HCl/Ni₂Al₃(101̄1) (Al-terminated); detailed balance with unit sticking on optB88-vdW//rev-vdW-DF2 (remark: the same calculation in rev-vdW-DF2 missed its lab check on binding energies; some starts fell apart, so it may be short-lived); log10 of the desorption rate constant in s⁻¹ (200 °C): 11.0; log10 of the desorption rate constant in s⁻¹ (300 °C): 11.5; log10 of the desorption rate constant in s⁻¹ (400 °C): 11.7